Computed values

## BaSr₂Ge₃O₉ in P4/mmm, No. 123, biaxial ε∥ = +3%, (110) plane
GGA-PBEsol results
D(E) averaged from about 0.4 eV below to about 0.4 eV above EF: 0.194 states/eV per atom
strain energy per atom: 22.45 meV/atom
half-trace of the in-plane stress tensor (compression negative): 10.29 GPa

## TiSiS4 in P-4m2
PBE+D3(BJ) results
ΔHf: -0.89 eV/atom